Simulation summary

PET-OMat-S (machine-learned potential) gives VScC$_{2}$ in R$\bar{3}$m (+1.2% biaxial strain parallel to (10$\bar{1}$0)) a volume per atom of 10.7 A^3/atom.
DFT-PBE predicts that TiTa2Al9 in Fmmm (+1.5% biaxial strain in the (001) plane) has a density of states N(E) averaged over approximately E$_{F}$ ± 0.4 eV of 0.269 states/eV per atom.
revTPSS predicts that TaHfCSi in R3m has a density of states N(E) averaged over approximately E$_{F}$ ± 0.2 eV of 0.544 states/eV per atom and a mean Fermi velocity ⟨v$_{F}$⟩ of 4.665 10⁵ m/s.
DFT-PBE gives SmMn<sub>6</sub>Ge<sub>6</sub> in P6/mmm, hexagonal an a-axis length of 5.212 Å and a c lattice constant of 8.160 Å.
DFT-PBE gives Ru2FeSi in Fm-3m (on the lattice of Ru2GeSi) (remark: doubtful) a density of states N(E) averaged over approximately E$_{F}$ ± 0.2 eV of 0.638 states/eV per atom.
GW (G0W0 from PBE) gives wurtzite AlN in P63mc (+2.4% shear strain between [0001] and [11-20]) a calculated direct gap E$_{g}$,dir of 5.841 eV. Measurements on unstrained AlN (adamantine, P63mc) find a band gap of 6.2 eV (300 K).
DFT-PBE gives NbO2 in I41/amd (+3% biaxial strain in the (001) plane, other dimensions held) a density of states N(E) averaged over approximately E$_{F}$ ± 0.2 eV of 0.347 states/eV per atom, an elastic strain energy of 41.03 meV atom⁻¹ and a ⟨σ$_{∥}$⟩ (tension positive) of 16.31 GPa.
PET-OMat-S (machine-learned potential) predicts that hexagonal K6 Se4 Zn1 in P6<sub>3</sub>mc, no. 186 ((0001) in-plane biaxial strain of +1.5%) has a volume per atom of 33.9 A^3/atom.